RbAuTe (Pmma) by DFT-HSE06 -> calculated electronic band gap 1.95 eV
In$_3$AsSe$_3$ (R3m) by HSE06+D3 -> calculated electronic band gap 0.96 eV
LiThTeF3 (P-6m2), start: r²SCAN by GW (G₀W₀@r2SCAN) -> calculated electronic band gap 1.04 eV
RbAsO$_2$ (rubidium metaarsenite) (Pbcm) by DFT-HSE06 -> calculated electronic band gap 5.18 eV
BiPtCl (P4/nmm) by r2SCAN+rVV10 -> calculated electronic band gap 0.00 eV
LiMo$_2$H$_3$ (P$\bar{3}$m1) by DFT-r2SCAN -> calculated electronic band gap 0.00 eV
LiInSeS (Pmm2) by DFT-HSE06 -> calculated electronic band gap 2.29 eV
KAuZn (P4/nmm) by DFT-r2SCAN -> calculated electronic band gap 0.00 eV
NaLiTe (P63mc) by DFT-HSE06 -> calculated electronic band gap 3.00 eV
LaIrSi$_2$P (I4mm) by r2SCAN+rVV10 -> calculated electronic band gap 0.00 eV
KTaOBr$_4$ (C2) by HSE06+D3 -> calculated electronic band gap 3.27 eV
AgAlS$_2$ (silver aluminum sulfide) (P3m1), start: r²SCAN by GW (G₀W₀@r2SCAN) -> calculated electronic band gap 3.08 eV [lab value: AgAlS2 (chalcopyrite, I-42d): band gap 3.13 eV]